Calculated properties

Calculations on the neutral point defect V_{Be} (site 2 of 2) in Be2 Ru1 [P6_3/mmc] (simulation box of 36 atoms) with LAK yield a DOS within ~0.4 eV of EF of 0.599 states/eV per atom.
Calculations on Au1 Ga1 Pd2 Sc4 [R-3m] with GGA-PBEsol yield a DOS within ~0.2 eV of EF of 0.684 states/eV per atom, a Hill shear modulus of 38.72 GPa, a VRH-averaged elastic modulus E of 104.1 GPa, a second-order elastic constant C11 of 171.5 GPa, a second-order elastic constant C12 of 88.89 GPa and a second-order elastic constant C13 of 77.89 GPa.
With r²SCAN+SOC, we obtain for rhombohedral Sb [R-3m] a DOS within ~0.4 eV of EF of 0.147 states/eV per atom.
Calculations on the (0001) surface of TaSn2 [P6222] (7.4 Å film) with r²SCAN+SOC yield an electron work function of 4.25 eV.
Calculations on At2 Br1 [C2] with DFT-LDA yield a V/N of 39.4 Å^3/atom.
With HSE, we obtain for Hg1 I2 Pb2 S2 [C2/m] a shortest interatomic contact of 2.341 Å.
Calculations on Co1 Si4 Ti1 [R-3m] with DFT-LDA yield a DOS within ~0.4 eV of EF of 0.346 states/eV per atom.
With MGGAC, we obtain for Ba1 Fe1 Nb1 O6 Pb1 [F-43m] a net spin moment of 0.50 Bohr magnetons per atom.
Calculations on the C1 Ge1 Si1 Sn1 (010) surface [Pmm2] (13.2-Å-thick slab) with GGA-PBEsol yield an E_surf of 1.04 J/m^2.
With HSE, we obtain for the neutral point defect Zn_{Mg} (site 2 of 2) in Cd2 Mg3 Te6 Zn1 [P-4m2] (simulation box of 48 atoms) a calculated maximum gap around the Fermi energy of 2.263 eV and a calculated gap between the highest occupied and lowest unoccupied levels of 2.263 eV.
Calculations on the neutral point defect Ir_{Al} (4-fold site) in Al6 Ir1 Si2 [P31m] (simulation box of 27 atoms) with r²SCAN yield a mean outward relaxation of the nearest neighbours around the defect of 0.107 Å and a maximum host-atom displacement of 0.370 Å.
With optB88-vdW, we obtain for the neutral point defect V_{In} in Au1 In1 Ni4 [F-43m] (simulation box of 24 atoms) (remark: not the ground state; doubtful) a DOS within ~0.4 eV of EF of 1.209 states/eV per atom.
Calculations on Al10 As3 P5 Sb2 [Pm] with HSE (remark: doubtful: it includes the strain energy of another functional's geometry) yield a mixing energy relative to Al5As4Sb and Al5P4Sb in the R-3m structure of 7.123 meV atom⁻¹.
With DFT-LDA, we obtain for the point defect Au_{Ag} in Ag1 W4 [I4/m] (1/5 substitution) a DOS within ~0.4 eV of EF of 0.791 states/eV per atom.
Calculations on Ge1 Mg2 N4 Sn1 [I-4] with DFT-LDA yield a calculated energy band gap of 1.95 eV.
With optB88-vdW, we obtain for the (110) surface of LaTaN2O [Pmc21] (9.9 Å film) an EA of 3.66 eV.
With MACE-MPA-0 (machine-learned potential), we obtain for the (11-20) surface of NaBeP [P-6m2] (3.7 Å film) an E_surf of 0.92 J/m^2.
With SCAN, we obtain for O6 Te1 W1 [R-3] a calculated energy band gap of 2.33 eV.
With GGA-PBEsol, we obtain for the (100) surface of CePd2Si2 [I4/mmm] (8.3 Å film) (remark: doubtful) a DOS within ~0.2 eV of EF of 1.850 states/eV per atom.
With PET-OMAD-S (machine-learned potential), we obtain for Cu4ZnHgGe2S2Se6 [Cm] a bulk modulus K of 67 GPa.
With r²SCAN, we obtain for the orthorhombic Cu2GeSe3 (010) surface (11.7-Å-thick slab) an E_surf of 0.32 J/m^2.
Calculations on Fe1 Mn3 Ni2 [P4/mmm] with PET-OMat-S (machine-learned potential) (remark: without LO-TO splitting) yield a highest optical phonon frequency at Γ of 265 1/cm.
Calculations on the neutral point defect Te_{i} in As3 Se1 Te4 Y8 [R-3m] (simulation box of 32 atoms) with HSE yield a DOS within ~0.4 eV of EF of 0.274 states/eV per atom.
With GGA-PBEsol, we obtain for LiAl2In3S4Se4 [P-4] an effective mass of electrons of 0.19 m_0.